Computed values

## BeAg2I3Br [Cm, no. 8]
rSCAN results
remark: doubtful: it includes the strain energy of another functional's geometry
ΔH_mix relative to BeAg2I4 (I-42m) and BeAg2Br4 (I-42m): 0.686 meV per atom